Computed values

At the r²SCAN+rVV10 level, Fr3MnH5 (space group I4/mcm) shows an electric field gradient (EFG) Vzz at manganese nuclei of -0.71 ×10²¹ V/m², an electric field gradient asymmetry η at the manganese nucleus of 0.01, a modulus of the manganese nuclear quadrupole coupling e²Qq/h of 5.63 MHz and a highest NQR transition frequency for Mn of 1.69 MHz.

According to r²SCAN, BaYGa (space group P4/nmm) has an electric field gradient (EFG) Vzz at barium nuclei of -1.73 ×10²¹ V/m², an electric field gradient asymmetry η at the barium nucleus of 0.00, a modulus of the barium nuclear quadrupole coupling e²Qq/h of 9.86 MHz, a highest NQR transition frequency for Ba of 4.93 MHz, an electric field gradient (EFG) Vzz at yttrium nuclei of 4.07 ×10²¹ V/m² and an electric field gradient asymmetry η at the yttrium nucleus of 0.00.